{"formula": "Ga8Se5S3", "sg": "Cm", "case": "(100)-plane biaxial strain: -3.6%, cell clamped out of plane", "xc": "PBE+D3(BJ)", "total energy per atom referenced to zero strain [meV/atom]": 27.20, "avg. in-plane stress (+ = tension) [GPa]": -5.343}
{"formula": "NiZnSn2", "sg": "P-3m1", "case": "-3% biaxial strain in the (0001) plane", "xc": "r²SCAN", "remark": "doubtful", "total energy per atom referenced to zero strain [meV/atom]": 19.94}
{"formula": "Mn3WP2As2", "sg": "Pm", "case": "+2.4% biaxial strain in the (001) plane", "xc": "PET-OMat-S (machine-learned potential)", "total energy per atom referenced to zero strain [meV/atom]": 10.85, "avg. in-plane stress (+ = tension) [GPa]": 4.961}
{"formula": "Sr2TiSnO6", "sg": "I4/m", "case": "(001) plane strained biaxially by +2.4%", "xc": "optB88-vdW", "total energy per atom referenced to zero strain [meV/atom]": 12.10, "avg. in-plane stress (+ = tension) [GPa]": 6.103}
{"formula": "CdZnTe2", "sg": "P3m1", "case": "(0001) plane strained biaxially by -3%", "xc": "bond-order (force field)", "total energy per atom referenced to zero strain [meV/atom]": 11.68, "avg. in-plane stress (+ = tension) [GPa]": -2.231}
{"formula": "Ga2AlPAs2", "sg": "Imm2", "case": "+1.2% [001] uniaxial strain", "xc": "DFT-LDA", "total energy per atom referenced to zero strain [meV/atom]": 0.809, "uniaxial stress σ (positive in tension) [GPa]": 1.020}
{"formula": "orthorhombic tridymite (silicon dioxide)", "sg": "C2221", "case": "+3% strain along [010], no Poisson relaxation", "xc": "GGA-PBEsol", "total energy per atom referenced to zero strain [meV/atom]": 2.740, "uniaxial stress σ (positive in tension) [GPa]": 2.190}
{"formula": "Cs4H4Se3SO16", "sg": "P1", "case": "under +2.25% shear between [100] and [010]", "xc": "GGA-PBEsol", "total energy per atom referenced to zero strain [meV/atom]": 0.120, "shear stress [GPa]": 0.100}
{"formula": "Ni4GeSi3", "sg": "Pm", "case": "under +2.25% shear between [001] and [100]", "xc": "PET-OMat-S (machine-learned potential)", "total energy per atom referenced to zero strain [meV/atom]": 2.285, "shear stress [GPa]": 2.611}
{"formula": "Y3In3AlGaN8", "sg": "Cm", "case": "-1.2% [001] uniaxial strain", "xc": "DFT-LDA", "total energy per atom referenced to zero strain [meV/atom]": 1.027, "uniaxial stress σ (positive in tension) [GPa]": -2.162}
{"formula": "hafnium zirconate (HfZrO4)", "sg": "Pmmn", "case": "+3% [010] uniaxial strain", "xc": "BLYP", "total energy per atom referenced to zero strain [meV/atom]": 5.638, "uniaxial stress σ (positive in tension) [GPa]": 5.188}
{"formula": "zirconium(IV) chloride (ZrCl4)", "sg": "P2/c", "case": "(010) plane strained biaxially by -0.75%", "xc": "PBE+D3(BJ)", "total energy per atom referenced to zero strain [meV/atom]": 0.424, "avg. in-plane stress (+ = tension) [GPa]": -0.213}
{"formula": "In2Ga2P3Sb", "sg": "Amm2", "case": "+3% shear strain between [001] and [010]", "xc": "DFT-LDA", "total energy per atom referenced to zero strain [meV/atom]": 3.050, "shear stress [GPa]": 1.346}
{"formula": "SnHgSeTe", "sg": "Pmm2", "case": "+4.5% [010] uniaxial strain", "xc": "GGA-PBEsol", "remark": "doubtful", "total energy per atom referenced to zero strain [meV/atom]": 13.04}
{"formula": "Ba3Cd2As4", "sg": "C2/m", "case": "-3.6% strain along [010], no Poisson relaxation", "xc": "PET-MAD-S 1.6+D3(BJ) (machine-learned potential)", "total energy per atom referenced to zero strain [meV/atom]": 10.27, "uniaxial stress σ (positive in tension) [GPa]": -3.184}
{"formula": "Al2PAs", "sg": "Cm", "case": "(001)-plane biaxial strain: +1.6%, cell clamped out of plane", "xc": "GFN1-xTB (tight binding)", "total energy per atom referenced to zero strain [meV/atom]": 5.420, "avg. in-plane stress (+ = tension) [GPa]": 2.419}
{"formula": "GeSi3O8", "sg": "P3", "case": "(0001) plane strained biaxially by +2.4%", "xc": "GGA-PBEsol", "total energy per atom referenced to zero strain [meV/atom]": 2.738, "avg. in-plane stress (+ = tension) [GPa]": 1.371}
{"formula": "δ-TiCu", "case": "+1.2% [100] uniaxial strain", "xc": "PET-OMat-S (machine-learned potential)", "total energy per atom referenced to zero strain [meV/atom]": -0.041, "uniaxial stress σ (positive in tension) [GPa]": -0.078}
{"formula": "Ni3In2Bi2", "sg": "C2/m", "case": "(010) plane strained biaxially by +1.2%", "xc": "MACE-MPA-0 (machine-learned potential)", "total energy per atom referenced to zero strain [meV/atom]": 1.297, "avg. in-plane stress (+ = tension) [GPa]": 0.842}
{"formula": "WSn3O8", "sg": "Pmmm", "case": "(100) plane strained biaxially by +0.5%", "xc": "PET-OMAD-S (machine-learned potential)", "total energy per atom referenced to zero strain [meV/atom]": 0.521, "avg. in-plane stress (+ = tension) [GPa]": 1.378}
{"formula": "SnGe9", "sg": "Imm2", "case": "(100) plane strained biaxially by -1%", "xc": "r²SCAN", "total energy per atom referenced to zero strain [meV/atom]": 2.664, "avg. in-plane stress (+ = tension) [GPa]": -1.617}
{"formula": "PbGe7", "sg": "P3m1", "case": "+3.6% uniaxial strain along [1-100], other dimensions held", "xc": "GGA-PBE", "remark": "doubtful", "total energy per atom referenced to zero strain [meV/atom]": 9.580}
{"formula": "LaLuF6", "sg": "P2/m", "case": "+0.8% uniaxial strain along [010]", "xc": "SevenNet-l3i5 (machine-learned potential)", "total energy per atom referenced to zero strain [meV/atom]": 0.334, "uniaxial stress σ (positive in tension) [GPa]": 0.834}
{"formula": "rubidium chloride (RbCl)", "sg": "Pm-3m", "case": "(110) plane strained biaxially by +1.2%", "xc": "RPBE", "total energy per atom referenced to zero strain [meV/atom]": 0.657, "avg. in-plane stress (+ = tension) [GPa]": 0.222}